Computed values

Crystal	Symmetry	System	Functional	γ_surf [J/m2]
OPrSbZn	P4/nmm, no. 129	(100) surface, film 6.1 angstroms in thickness	PBEsol	0.76
AlAsIn4P4	I-4m2, no. 119	(100) surface, film 8.3 angstroms in thickness	PBEsol	0.69